DFT-PBE run on intermetallic Ru2PtNi (space group P4mm, tetragonal), (110) surface plane, 5.7 Å film finished: ⟨d_NN⟩ = 2.563 Å, film thickness t from the outermost nuclear positions = 3.805 Å, separation of the closest pair of atoms = 2.536 Å
DFT-PBE run on cubic diamond (carbon), (111) surface plane, 6.2 Å film, hydrogen-capped finished: theoretical minimum vertical band gap = 2.897 eV [measured: bulk C (diamond, Fd-3m): smallest direct gap 7.4 eV (298 K)]
PBE+D3(BJ) run on Mg3CuCl8 (space group P2/m) finished: net spin moment = 0.08 μ_B/atom
PBE+D3(BJ) run on matlockite-type bismuth oxychloride, sheet, 1 layer finished: ionization potential (IP) = 7.44 eV